Calculated properties

| Formula | Space group | Case | Method | Remark | Result | expt. |
|---|---|---|---|---|---|---|
| Y2OBr2 | - | neutral vacancy on the yttrium sublattice (13-fold site) in a sheet, 20 atoms per supercell | DFT (r2SCAN) | doubtful: a label or description may not fit the structure that was computed | average nearest-neighbor outward relaxation at the defect site 0.005 Å | - |
| (101) Hf4NiSn surface | P4/mcc | 8.4 Å thick film | hybrid DFT (HSE06) | - | electron work function 3.70 eV | - |
| (010) TiNb2Mo3 surface | Cmm2 | 6.8 Å thick film | DFT (LDA) | - | calculated VBM–CBM gap 0.00 eV | - |
| Hg2Zn2S3Se | Pm | neutral vacancy on the sulfur sublattice (site 2 of 3), 32 atoms per supercell | DFT-PBEsol | - | calculated maximum gap around the Fermi energy 0.649 eV; calculated occupied-unoccupied gap 0.649 eV | - |
| Cs2GeI4 | I4/mmm | (100) surface, 8.7 Å film | hybrid DFT (HSE06) | - | electron affinity χ 3.55 eV | - |
| LiZrNiIn | F-43m | neutral vacancy on the zirconium sublattice, 32 atoms per supercell, pure elements as reference | DFT (r2SCAN) | - | formation enthalpy 1.95 eV | - |
| SrCuTeO6 | P312 | neutral Te interstitial, 27-atom cell, from the pure elements | DFT-PBEsol | - | formation enthalpy -3.08 eV | - |
| Ta4V5WC5 | P3m1 | - | DFT (r2SCAN) | - | average DOS within approximately ±0.4 eV of the Fermi level 0.408 states/eV per atom | - |
| In2B2PAs3 | Cm | (010) surface, 9.3 Å film | hybrid DFT (HSE06) | doubtful: it includes the strain energy of another functional's geometry | surface energy γ 0.24 J/m2 | - |
| cubic TiC | - | chromium on the titanium site, 1 in every 16 substituted | DFT (r2SCAN) | - | substitution energy E_sub 2.82 eV | - |
| BaRh2GaAs | I4mm | - | DFT (LDA) | - | average DOS within approximately ±0.2 eV of the Fermi level 0.300 states/eV per atom | - |
| alpha-PbO2-type GeO2 | - | tellurium on the germanium site, 1 in every 8 substituted | DD-r²SCANH | - | calculated maximum gap around the Fermi energy 3.297 eV; calculated occupied-unoccupied gap 3.297 eV | undoped GeO2 (amorphous): optical gap 5.63 eV |
| Mg4ZnSTe3Se | P1 | - | r²SCAN+rVV10 | - | volume per atom 28.4 Å³/atom | - |
| ScIn3GaN5 | Imm2 | - | MACE-MPA-0 (machine-learned potential) | - | bulk modulus 114 GPa | - |
| Ti3Co5 | Cmmm | magnesium on the titanium site (10-fold site), 1 in every 12 substituted | DFT-PBEsol | - | substitution energy E_sub 1.80 eV | - |
| CrZrTaC3 | Imm2 | - | WC | - | magnetic moment 0.36 Bohr magnetons per atom | - |
| Ba2LaRuO6 | P-1 | bromine on the oxygen site (site 3 of 3), 1 in every 18 substituted | B1WC | not the ground state; doubtful | calculated maximum gap around the Fermi energy 0.926 eV; calculated occupied-unoccupied gap 0.926 eV | - |
| CaSn2O3 | Pnma | - | rVV10 | - | formation energy from the elements -2.01 eV/atom | - |
| (010) IrAsTe surface | Pca21 | 12.3 Å thick film | hybrid DFT (HSE06) | - | mean nearest-neighbor separation 2.489 Å; z_max − z_min of the slab's atomic positions 10.78 Å; minimum interatomic distance 2.375 Å | - |
| Ba2UCu2S5 | C2/m | neutral Li interstitial, 30-atom cell | TASK | - | net spin magnetization integrated over the cell 7 μ_B; maximum spin magnetic moment on a single atom 2.385 μ_B | - |
| Fe2RuB3 | R32 | - | hybrid DFT (HSE06) | - | volume per atom 8.6 Å³/atom | - |
| (100) Mg2MnSe3 surface | Imm2 | 6.3 Å thick film | DFT-PBEsol | not the ground state | electron affinity χ 4.34 eV | - |
| (100) orthorhombic LuFeO3 surface | Pnma | 11.0 Å thick film | HSE12s | - | electron affinity χ 3.20 eV | - |
| CdS | P42/mnm | (110) surface, 12.5 Å film | DFT (LDA) | - | electron work function 5.09 eV | CdS (P63mc): work function 4.7 eV |